Na4UO5 in I4/m, no. 87, (0 0 1) surface plane, 4.6 Å slab | DFT (r2SCAN) | conduction band minimum below the vacuum level 2.08 eV
In6P5As in Pmm2, neutral P vacancy (site 1 of 3), 24-atom cell, from the pure elements | hybrid DFT (HSE06) (remark: doubtful: it includes the strain energy of another functional's geometry) | formation enthalpy 3.03 eV
La2ScTe2S2 in I4/mmm, no. 139 | MACE-MPA-0 (machine-learned potential) (remark: without LO-TO splitting) | highest-frequency Γ mode without LO–TO splitting 453 1/cm
Ba4Zn3Ge in Pmm2, no. 25 | HSEsol | D(E) averaged from about 0.4 eV below to about 0.4 eV above EF 0.765 states/eV per atom